Computed values

hydroxylated m-HfO2(001) (7.6 bridging OH nm⁻²) after exchange of 5.7 OH nm⁻² for Br, 1.05 nm² slab cell by r2SCAN+rVV10 => mean Bader charge of added Br bonded to 2 Hf -0.63 e, d(Br-Hf), mean for added Br bonded to 2 Hf 2.756 Å